Computed values

Calculations on ZrHfZn4 (F-43m) (fixed ZrTiZn4 cell) with SCAN+rVV10 yield a density of states within about 0.2 eV of the Fermi level of 1.130 states/eV per atom. With vdW-DF3-opt2, we obtain for ScZrRuAu (P4mm) a density of states within about 0.2 eV of the Fermi level of 0.837 states/eV per atom. Calculations on LaZrN2 (R-3m) (fixed YZrN2 cell) with rev-vdW-DF2 yield a density of states within about 0.2 eV of the Fermi level of 0.227 states/eV per atom and a mean Fermi velocity of 8.321 10⁵ m/s. Calculations on Mo3Cr (Immm) with r²SCAN+rVV10 yield a density of states within about 0.2 eV of the Fermi level of 0.611 states/eV per atom and a mean Fermi velocity of 6.370 10⁵ m/s. With DFT (LDA), we obtain for AgPt (P4/nmm) (fixed RuPt cell) a density of states within about 0.2 eV of the Fermi level of 0.752 states/eV per atom and a mean Fermi velocity of 4.676 10⁵ m/s. With r²SCAN+SOC, we obtain for Pd8TeS (P-4) (biaxial ε∥ = -1.6%, (001) plane) a density of states within about 0.2 eV of the Fermi level of 0.454 states/eV per atom, an energy relative to the unstrained cell of 3.143 meV/atom and a mean in-plane stress, positive in tension of -1.891 GPa. Calculations on Al5N2P2As (R3m) (-3% uniaxial strain along [1-100], other dimensions held) with DFT (LDA) yield a density of states within about 0.2 eV of the Fermi level of 0.075 states/eV per atom. With BEEF-vdW, we obtain for MgTaRh2 (Fm-3m) a density of states within about 0.2 eV of the Fermi level of 0.809 states/eV per atom and a mean Fermi velocity of 3.044 10⁵ m/s. Calculations on TaPt (P4/nmm) (+3% (100) biaxial strain, out-of-plane dimension fixed) with MS-B86bl yield a density of states within about 0.2 eV of the Fermi level of 0.462 states/eV per atom, a mean Fermi velocity of 5.662 10⁵ m/s, an energy relative to the unstrained cell of 45.31 meV/atom and a mean in-plane stress, positive in tension of 13.72 GPa. Calculations on TaRu (P4/nmm) (fixed VRu cell) with SOGGA11 yield a density of states within about 0.2 eV of the Fermi level of 0.662 states/eV per atom and a mean Fermi velocity of 4.314 10⁵ m/s. Calculations on LaRhAs (I4_1md) (biaxial ε∥ = -2.25%, (001) plane) with r²SCAN+SOC yield a density of states within about 0.2 eV of the Fermi level of 0.481 states/eV per atom, an energy relative to the unstrained cell of 7.730 meV/atom and a mean in-plane stress, positive in tension of -2.466 GPa. Calculations on L10 MnAl with DFT-HSE06 yield a density of states within about 0.2 eV of the Fermi level of 0.330 states/eV per atom, a spin polarisation near the Fermi level of -41.93 % and a largest spin moment on one atom of 3.904 μB. Measurements on MnAl (τ, P4/mmm) find an ordered moment of 1.94 μB (for Mn). With DFT-HSE06, we obtain for Hf3SiC (Pm-3m) a density of states within about 0.2 eV of the Fermi level of 0.670 states/eV per atom. With BEEF-vdW, we obtain for HfZr2Au (P4/mmm) a density of states within about 0.2 eV of the Fermi level of 0.830 states/eV per atom and a mean Fermi velocity of 2.584 10⁵ m/s. With TPSS, we obtain for ScZrRuCo (P4mm) (biaxial ε∥ = -1.2%, (100) plane) a density of states within about 0.2 eV of the Fermi level of 0.429 states/eV per atom. Calculations on Ta3Pt4Cu (Pmmm) (on the lattice of Ta3Ru4Cu) with DFT-PBEsol yield a density of states within about 0.2 eV of the Fermi level of 0.676 states/eV per atom. With DFT-r2SCAN, we obtain for Sc3Ru2In3 (P-62m) a density of states within about 0.2 eV of the Fermi level of 0.648 states/eV per atom. Calculations on V3WGa2C2 (P3m1) with optB88-vdW yield a density of states within about 0.2 eV of the Fermi level of 0.591 states/eV per atom. Calculations on LuAu2In2 (I4/mmm) (fixed LaAu2In2 cell) with DFT-r2SCAN yield a density of states within about 0.2 eV of the Fermi level of 0.442 states/eV per atom, a Drude plasma energy (mean over directions) of 6.007 eV, a Drude plasma energy (in the basal plane) of 6.121 eV, a Drude plasma energy (along c) of 5.772 eV, a resistivity times mean free path, ρλ (mean over directions) of 12.36 10⁻¹⁶ Ω m² and a resistivity times mean free path, ρλ (in the basal plane) of 11.83 10⁻¹⁶ Ω m². Calculations on Sc2Ru3Ni (R-3m) with DFT-HSE06 yield a density of states within about 0.2 eV of the Fermi level of 0.384 states/eV per atom. With r²SCAN+rVV10+SOC, we obtain for HfCuGe (P-6m2) a density of states within about 0.2 eV of the Fermi level of 0.397 states/eV per atom. With DFT-HSE06, we obtain for Nb2VAlN2 (Imm2) (remark: doubtful: the average over energy may be far from the value at the Fermi level itself, and can even change the other way) a density of states within about 0.2 eV of the Fermi level of 0.409 states/eV per atom. Calculations on Ba2RuZnO6 (Fm-3m) (+1% uniaxial strain along [111]) with PBEsol+SOC (remark: not the ground state) yield a density of states within about 0.2 eV of the Fermi level of 0.524 states/eV per atom, a largest spin moment on one atom of 1.182 μB and a largest orbital moment on one atom, in size of 0.060 μB. Calculations on LaYSnSe (R3m) with LAK yield a density of states within about 0.2 eV of the Fermi level of 0.297 states/eV per atom and a mean Fermi velocity of 4.320 10⁵ m/s. Calculations on V3W5 (Im-3m) with DFT (LDA) yield a density of states within about 0.2 eV of the Fermi level of 0.539 states/eV per atom. With mBEEF, we obtain for Ti4RhAg (P4/mmm) a density of states within about 0.2 eV of the Fermi level of 0.542 states/eV per atom. With HISS, we obtain for AuCu6Ge (P-6m2) a density of states within about 0.2 eV of the Fermi level of 0.223 states/eV per atom. Calculations on ScZrRhCu (F-43m) (at 12 GPa) with DFT-HSE06 yield a density of states within about 0.2 eV of the Fermi level of 0.561 states/eV per atom and a mean Fermi velocity of 4.793 10⁵ m/s. Calculations on Ti2RuMoN4 (P-6m2) with optB88-vdW yield a density of states within about 0.2 eV of the Fermi level of 0.565 states/eV per atom. Calculations on ZrNiSb (P6_3mc) (fixed TiNiSb cell) with vdW-DF3-opt2 yield a density of states within about 0.2 eV of the Fermi level of 0.492 states/eV per atom. Calculations on Li3ScBi2 (P-3m1) (on the lattice of Li3TbBi2) with DFT (LDA) yield a density of states within about 0.2 eV of the Fermi level of 0.177 states/eV per atom. Calculations on TaAu2Cu (P4mm) with DFT-HSE06 yield a density of states within about 0.2 eV of the Fermi level of 0.510 states/eV per atom.